| Formula | Symmetry | System | Method | Result |
|---|---|---|---|---|
| Cs2Ni2(SeO4)3 | P213 | temperature: 300 | Boltzmann equation in PET-OMat, on a structure that the potential relaxed and DFT didn't | mean width of the phonons, as a share of their frequency, at 300 K by the Boltzmann equation in a learned potential 5.87 %; share of the lattice thermal conductivity that is tunnelling between modes at 300 K by the Boltzmann equation in a learned potential 49.90 %; share of the heat-carrying phonons' scattering that is by four-phonon collisions at 300 K by the Boltzmann equation in a learned potential 13.8 %; free path beyond which half of the heat is carried at 300 K by the Boltzmann equation in a learned potential 14.0 nm |
| LiAl$_3$Si$_6$ | Pmma, no. 51 | (001) surface plane | DFT-r2SCAN | surface energy 0.83 J/m² |
| CaMgCoH$_6$ | F$\bar{4}$3m, no. 216 | - | DFT-r2SCAN | density 2.89 g/cm³; energy above competing phases 42 meV/atom; cohesive energy 2.89 eV/atom; states at Fermi level 0.11 per eV per atom |
| Cu3TiTa3O11 | C2 | temperature: 300 | r²SCAN+U | mean lattice thermal conductivity with one isotope of each element at 300 K by the Boltzmann equation in r2SCAN+U 1.89 W/(m K); share of the heat-carrying phonons' scattering that is by four-phonon collisions at 300 K by the Boltzmann equation in r2SCAN+U 12.2 %; free path beyond which half of the heat is carried at 300 K by the Boltzmann equation in r2SCAN+U 10.3 nm |
| TlScSe$_2$ | R$\bar{3}$m, no. 166 | - | DFT-r2SCAN | density 6.47 g/cm³; energy above competing phases -37 meV/atom; cohesive energy 4.25 eV/atom |
| FePd$_3$ | R$\bar{3}$m, no. 166 | - | DFT-r2SCAN | volume 14.4 Å³ per atom |
| BiAsO3 | P21/c | - | a fit to the RPA's screening (on r²SCAN's bands) | inverse range of the screening 1.28 Å⁻¹ |
| NbGeSiP$_4$ | R3m, no. 160 | - | r²SCAN+D4 | volume 19.7 Å³ per atom |
| ZnRe$_2$O$_8$ | P$\bar{3}$m1, no. 164 | - | DFT-HSE06 | calculated band gap 5.45 eV |
| AgAl$_4$Sb$_3$Te$_2$ | I$\bar{4}$m2, no. 119 | - | r²SCAN+rVV10 | formation energy -0.29 eV per atom |
| BaIr$_2$P$_2$ | I4/mmm, no. 139 | - | r²SCAN, with independent particles | film's extinction coefficient k at 193 nm 1.70; film's refractive index n at 193 nm 1.87; thickness for an optical density of 3 at 193 nm 63 nm |
| Ni$_2$CuAl | I4/mmm, no. 139 | - | DFT-r2SCAN | calculated band gap 0.00 eV |
| Rb$_{24}$Th$_{12}$Se$_{37}$ | P1, no. 1 | - | r²SCAN+rVV10 | net magnetic moment 0.00 μB per atom |
| AlSbO$_4$ | I4$_1$md, no. 109 | - | DFT-r2SCAN | volume 10.2 Å³ per atom |
| MgNiMnF$_6$ | P2$_1$/c, no. 14 | - | r²SCAN+U | volume 11.5 Å³ per atom |
| La14Ti12O45 | P1 | (010) surface | DFT-r2SCAN | surface energy 1.22 J/m² |
| Ra$_2$AuP | Fm$\bar{3}$m, no. 225 | - | r²SCAN+rVV10 | shear modulus 24 GPa; Young's modulus 61 GPa |
| Cu$_3$Au$_3$Ta$_2$Te$_8$ | R3m, no. 160 | - | r²SCAN+rVV10 | bulk modulus 35 GPa |
| CsCaInS3 | Cmcm | - | optB88-vdW | calculated band gap 1.88 eV |
| B2 IrAl | Pm-3m | - | DFT-r2SCAN | net magnetic moment 0.00 μB per atom |
| SrScO(BO$_3$) | Pnma, no. 62 | - | DFT-r2SCAN | net magnetic moment 0.00 μB per atom |
| WSb$_2$O$_6$ | Pmn2$_1$, no. 31 | - | DFT-r2SCAN | net magnetic moment 0.00 μB per atom |
| RhVO4 | I41md | - | r²SCAN with the gap of HSE06, with independent particles | film's extinction coefficient k at 193 nm 1.51; film's refractive index n at 193 nm 2.20 |
| ZnTiO3 | R-3c | - | r²SCAN+rVV10 | bulk modulus 225 GPa |